Calculated properties

According to HISS, Ag on Ti's site in tetragonal SrTiO3 (I4/mcm) (net spin 0 μB at charge +1 and 1 μB at charge 0) (remark: the same atoms are lower as another defect; one charge is never the lowest (negative U); depends on the cell's size; may include a distortion of the host itself; this method missed its lab check) has an ε(+/0) − E_v of 1.21 eV and an E_c − ε(+/0) of 2.85 eV.

According to HISS, P_O in beta-gallium oxide (O sublattice position coordinated by 3 Ga atoms, mean separation 1.91 Å, total spin magnetization 0 μB (charge state +3), 1 μB (charge state +2), metastable state of the +3 defect) (remark: it has rearranged away from the named sites; one charge is never the lowest (negative U); this method missed its lab check) has an ε(3+/2+) − E_v of 3.50 eV and an E_c − ε(3+/2+) of 1.89 eV.

According to HSE06, the Ag_Zn–Na_Zn center in B4 zinc oxide (lowest-energy configuration for each charge state) (remark: not checked against measurements) has an ε(0/−) − E_v of 0.69 eV, a ∂(ε(0/-1) − E_VBM)/∂P of -6 meV/GPa and a pressure dependence of the (0/-1) level depth below E_C, d(E_C − E_T)/dP of 22 meV/GPa.

At the HSE06 level, Cr_Ga in ordered Ga0.25Al0.75P (P-43m) (alloy with ordered site occupancies) (remark: less sure for a partly filled d or f shell; this method missed its lab check) shows an ε(+/0) − E_v of 0.41 eV, an E_c − ε(+/0) of 1.90 eV, an ε(0/−) − E_v of 1.25 eV and an E_c − ε(0/−) of 1.06 eV.

According to HSE06, Ti on Mo's site in free-standing monolayer MoS2 (2H) under 2% biaxial compression (remark: such values missed their lab check) has an ε(+/0) − E_v of -0.05 eV, an E_c − ε(+/0) of 2.55 eV, a defect level ε(+1/0) with respect to the vacuum level of -6.33 eV, an ε(0/−) − E_v of 0.87 eV, an E_c − ε(0/−) of 1.63 eV and a defect level ε(0/-1) with respect to the vacuum level of -5.41 eV.

At the HSE06 level, P on Ga's site in zinc-blende GaP (F-43m) (net spin 1 μB at charge +1 and 0 μB at charge 0) shows an ε(+/0) − E_v of 1.23 eV and an E_c − ε(+/0) of 1.03 eV.

At the HSE06 level, Ag_i in cubic lanthanum oxide (remark: a lower state may be missing; the carriers may be the host's own; less sure for a partly filled d or f shell; r2SCAN misplaces the host's 4f levels; the host's gap may be too narrow; this method missed its lab check) shows an ε(+/−) − E_v of 4.05 eV and an E_c − ε(+/−) of 0.90 eV.

According to r²SCAN, Fe on B's site in BN (F-43m) (net spin 5 μB at charge 0 and 4 μB at charge -1) (remark: this method missed its lab check) has an ε(0/−) − E_v of 2.85 eV and an E_c − ε(0/−) of 2.15 eV.

At the HSE06 level, Pb on Se's site in free-standing monolayer 2H-MoSe2 (remark: the defect holds the carrier little better than the perfect sheet does; such values missed their lab check) shows an ε(−/2−) − E_v of 2.26 eV, an E_c − ε(−/2−) of -0.28 eV and a defect level ε(-1/-2) with respect to the vacuum level of -3.46 eV.

According to r2SCAN with HSE06 band edges, Cl on As's site in luzonite Ga3AlAs4 (P-43m) (an ordered alloy) has an ε(2+/0) − E_v of 1.14 eV and an E_c − ε(2+/0) of 0.53 eV.

At the HSE06 level, Se on P's site next to interstitial H in zinc-blende InP (F-43m) (in its lowest form at each charge) (remark: the pair may not be bound) shows an ε(2+/0) − E_v of 0.82 eV, a ∂(ε(+2/0) − E_VBM)/∂P of -42 meV/GPa and a pressure dependence of the (+2/0) level depth below E_C, d(E_C − E_T)/dP of 131 meV/GPa.

According to r2SCAN with HSE06 band edges, P_i in silicon carbodiimide nitride (Aea2) (remark: a lower state may be missing; the carriers may be the host's own; a charge may not be stable; the host's gap may be too narrow) has an ε(−/2−) − E_v of 4.52 eV and an E_c − ε(−/2−) of 1.25 eV.

According to r²SCAN, Ba on Hf's site next to a vacancy of O in monoclinic HfO2 (P21/c) (on the O site with 3 Hf neighbours at a mean 2.08 Å, net spin 0 μB at charge -2 and 1 μB at charge -3) (remark: one charge would lose its carrier to a band; this method missed its lab check) has an ε(2−/3−) − E_v of 4.74 eV and an E_c − ε(2−/3−) of -0.16 eV.

At the r²SCAN level, Ag_i in amorphous InGaZnO4 (ground-state site in each structural model, averaged over models) (remark: not checked against measurements; a learned potential made the glass) shows an ε(2+/+) − E_v of 0.29 eV.

According to HSE06, a double O substitution at adjacent upper and lower Te sites of an isolated 2H-MoTe2 monolayer (remark: such values missed their lab check) has an ε(0/−) − E_v of 1.37 eV, an E_c − ε(0/−) of 0.20 eV and a defect level ε(0/-1) with respect to the vacuum level of -3.84 eV.

At the G₀W₀@r2SCAN + r2SCAN relaxation energies level, interstitial Pd in HfSiO4 (I41/amd) (remark: a lower state may be missing; less sure for a partly filled d or f shell; the host's gap may be too narrow; not converged with the cell's size; not checked against measurements) shows an ε(2+/+) − E_v of 2.53 eV, an ε(+/0) − E_v of 3.87 eV and an ε(0/2−) − E_v of 6.09 eV.

At the HSE06 level, the Hf_Al–Si_Al center in theta-alumina (lowest-energy configuration for each charge state) (remark: not checked against measurements) shows an ε(0/−) − E_v of 6.07 eV, a ∂(ε(0/-1) − E_VBM)/∂P of 4 meV/GPa and a pressure dependence of the (0/-1) level depth below E_C, d(E_C − E_T)/dP of 41 meV/GPa.

At the r²SCAN level, Bi on Si's site next to Te on Si's site in diamond cubic Si (Fd-3m) (in its lowest form at each charge) (remark: the pair may not be bound; one charge would lose its carrier to a band) shows an ε(3+/+) − E_v of -0.12 eV, a ∂(ε(+3/+1) − E_VBM)/∂P of -8 meV/GPa and a pressure dependence of the (+3/+1) level depth below E_C, d(E_C − E_T)/dP of -9 meV/GPa.

At the HSE06 on r2SCAN geometries level, an interstitial Ge in PSG, P/Si = 0.125 (ground-state site in each structural model, averaged over models) (remark: not checked against measurements; the glass is a bond-switching model; inside a band) shows an ε(3+/2+) − E_v of -0.46 eV.

According to HSE06, W on Cd's site in zinc-blende CdTe (F-43m) (in its lowest form at each charge) (remark: not checked against measurements) has an ε(2+/+) − E_v of 0.77 eV, a ∂(ε(+2/+1) − E_VBM)/∂P of -65 meV/GPa and a pressure dependence of the (+2/+1) level depth below E_C, d(E_C − E_T)/dP of 151 meV/GPa.

According to rev-vdW-DF2, substitutional Pd on the W site in freestanding 2H-WSe2 monolayer (remark: such values missed their lab check) has an ε(+/0) − E_v of 0.11 eV and an E_c − ε(0/−) of 0.50 eV.

According to DD-RSH-CAM, Sb_Zn in ordered Mg0.5Zn0.5Se (P-4m2) (alloy with ordered site occupancies) has an ε(0/−) − E_v of 2.99 eV and an E_c − ε(0/−) of 0.76 eV.

According to r²SCAN, the Al_Zn–V_Zn center in IGZO (P2/m) (ordered cation arrangement, net magnetization 1 μB (q = +2), 0 μB (q = +1)) (remark: one charge is never the lowest (negative U); this method missed its lab check) has an ε(2+/+) − E_v of 0.07 eV and an E_c − ε(2+/+) of 1.72 eV.

At the DD-RSH-CAM level, Gd_Ce in cubic ceria (remark: r2SCAN misplaces the host's 4f levels; this method missed its lab check) shows an ε(3+/2+) − E_v of 0.84 eV, an E_c − ε(3+/2+) of 4.30 eV, an ε(2+/−) − E_v of 1.47 eV and an E_c − ε(2+/−) of 3.66 eV.

At the r²SCAN level, Be_Zr in monoclinic zirconia (P2_1/c) (net magnetization 1 μB (q = -1), 0 μB (q = -2)) (remark: it has rearranged away from the named sites; one charge is never the lowest (negative U); this method missed its lab check) shows an ε(−/2−) − E_v of 0.31 eV and an E_c − ε(−/2−) of 3.85 eV.

According to r2SCAN+rVV10 on r2SCAN geometries, Rh_i in amorphous Si2N2O (ground-state site in each structural model, averaged over models) (remark: not checked against measurements; a learned potential made the glass; the guest binds to a flaw of the glass in some cells) has an ε(2+/+) − E_v of 0.06 eV, an ε(+/0) − E_v of 0.71 eV and an ε(0/−) − E_v of 1.66 eV.

At the HSE06 level, the B_Al–V_N center in wurtzite aluminum nitride (net magnetization 1 μB (q = 0), 0 μB (q = -1)) shows an ε(0/−) − E_v of 4.73 eV and an E_c − ε(0/−) of 0.86 eV.

According to DD-r2SCAN, Ta_Ga in zinc-blende gallium arsenide (F-43m) (lowest-energy configuration for each charge state) has an ε(+/0) − E_v of 0.51 eV, a ∂(ε(+1/0) − E_VBM)/∂P of -7 meV/GPa and a pressure dependence of the (+1/0) level depth below E_C, d(E_C − E_T)/dP of 121 meV/GPa.

At the HSE06 level, H_ad–Ru_W complex, free-standing 2H-phase WS2 single layer (remark: such values missed their lab check) shows an ε(+/0) − E_v of 0.98 eV, an E_c − ε(+/0) of 1.38 eV, a defect level ε(+1/0) with respect to the vacuum level of -5.13 eV, an ε(0/−) − E_v of 1.87 eV, an E_c − ε(0/−) of 0.49 eV and a defect level ε(0/-1) with respect to the vacuum level of -4.25 eV.

According to HSE06, Mn_Ba in rhombohedral barium titanate (R3m) (remark: less sure for a partly filled d or f shell; the host's gap is unsure; this method missed its lab check) has an ε(+/0) − E_v of 2.44 eV, an E_c − ε(+/0) of 1.72 eV, an ε(0/−) − E_v of 3.71 eV and an E_c − ε(0/−) of 0.45 eV.

At the HSE06 level, Cd_Sc in ordered Sc0.125Al0.875N (Cm) (alloy with ordered site occupancies) (remark: the host's gap may be too narrow; not checked against measurements) shows an ε(0/−) − E_v of 1.17 eV and an E_c − ε(0/−) of 4.18 eV.

At the r2SCAN+rVV10 with HSE06 band edges level, Si_Cd in ordered Mg0.75Cd0.25Te (P-43m) (alloy with ordered site occupancies) (remark: spin-orbit coupling matters here, and is left out; a charge may not be stable; the host's gap may be too narrow) shows an ε(0/−) − E_v of 2.68 eV and an E_c − ε(0/−) of 0.07 eV.